Calculated properties

In$_{2}$BiTe (space group Cmcm) was studied in r²SCAN+rVV10, where its atomic volume equals 32.5 Å³ per atom. NaNpWO$_{4}$(SO$_{4}$) (space group C2) was studied in r²SCAN+U, where its atomic volume equals 13.0 Å³ per atom. Within r²SCAN, Ti$_{3}$VZn$_{4}$ (space group Pmmm) is found to have an atomic volume of 15.0 Å³ per atom. LiScGa$_{2}$Cl$_{6}$ (space group P2$_{1}$/c) was studied in r²SCAN, where its atomic volume equals 23.8 Å³ per atom. Within r²SCAN+rVV10, K$_{2}$BaCd$_{2}$Te$_{4}$ (space group C2/m) is found to have an atomic volume of 37.5 Å³ per atom. CeMnSbO (space group P4/nmm) was studied in r²SCAN, where its atomic volume equals 21.1 Å³ per atom. Within r²SCAN, Sr$_{3}$La$_{3}$Au$_{4}$ (space group Amm2) is found to have an atomic volume of 30.8 Å³ per atom. Within r²SCAN, Cu$_{3}$In$_{2}$Cr$_{4}$Se$_{12}$ (space group C2/m) is found to have an atomic volume of 21.4 Å³ per atom.